Computed values

* Sc3SiSe2(010) slab [Immm]: r²SCAN work function 3.04 eV